Within HSE06 hybrid DFT, F on O's site next to a vacancy of O in theta-Al2O3 (C2/m) (charge 0, spin 1/2, on the O site with 3 Al at a mean 1.83 Å and the O site with 3 Al at a mean 1.79 Å, about C1 symmetry, nucleus: O with 3 Al at 1.78 to 1.84 Å, 3.39 Å from the atom with the most spin) is found to have an isotropic ¹⁷O hyperfine constant A_iso of -45.2 MHz, an anisotropic ¹⁷O hyperfine coupling constant b (A∥ = a + 2b) of -3.94 MHz, an eQV_zz/h at the ¹⁷O nucleus of 2.69 MHz, a quadrupole asymmetry parameter of 0.17, a N↑ − N↓ in the atom's Voronoi cell of 0.032 electrons and a PAW-sphere s spin population of the atom of 0.005 electrons.